Computed values

crystal  space group  case  method  result
GaSnO(BO3)  Pnma, #62  holes  r2SCAN + SOC  thermopower S with 1e+18 carriers/cm³ at 600 K 669 uV/K; thermopower S with 1e+19 carriers/cm³ at 600 K 471 uV/K; thermopower S with 1e+20 carriers/cm³ at 600 K 276 uV/K; thermopower S with 1e+21 carriers/cm³ at 600 K 104 uV/K
MgCdGe2As4  I-4, #82  CB electrons  HSE06 + SOC  maximum power factor per unit relaxation time (PF/τ) for Seebeck magnitudes ≥ 100 μV/K at room temperature 1.1 ×10¹⁰ W/(m K² s)